| Crystal | Case | Functional | Remark | Energy at the top of the minimum-energy path relative to the unreacted neutral site and isolated HF [eV] |
|---|---|---|---|---|
| regular Hf-O bond near the interface of the (100) face of orthorhombic Hf0.5Zr0.5O2 on amorphous SiO2 | 0.2 Å into the orthorhombic Hf0.5Zr0.5O2 from interface 1, total charge 0, reaction: among the atoms of Hf-O + HF, a step that breaks Zr-O, Hf-O, Hf-O, Hf-O, Si-O and F-H and forms Zr-O, Hf-O, Hf-O, Si-F and O-H | RPBE | one path at one site in one model; a more direct path may be much lower; an end point may not be fully relaxed; not checked against measurements | 1.37 |
| a regular Si-O bond near the interface of Si4O5N2 on Si(001) | 1.4 Å into the amorphous Si4O5N2 from interface 1, total charge 0, reaction: among the atoms of Si-O + HF, a step that breaks F-H and forms Si-F and O-H | r²SCAN | one path at one site in one model; a more direct path may be much lower; not checked against measurements | 1.34 |